{"formula": "NiLi2SiO4", "sg": "Pmn21", "xc": "r²SCAN+U, an upper bound", "energy barrier for polarization reversal [meV atom⁻¹]": 111.1}